Calculated properties

Formula  System  Functional  Remark  log10(k_Eyring/s⁻¹) per bond at 80 °C with 1 mol/L etchant
aqueous cleavage of the Hf-O bond of Hf(OH)3-OZr(OH)3 (a cluster model of doped or mixed HfO2) by HF  microsolvated by 3 extra waters, 1 mol/L etchant, metal binds the entering ligand first  LC-ωPBE-D3(BJ)/SMD//B3LYP-D4  this method missed its lab check; the change with temperature is unreliable; the metal has fewer neighbors than in many solids, so may react far more easily than its film; the metal may hold too few waters; ωB97M-V's barriers on metals are below measured ones; forms with a further bridge, which can be much lower, were left out  5.0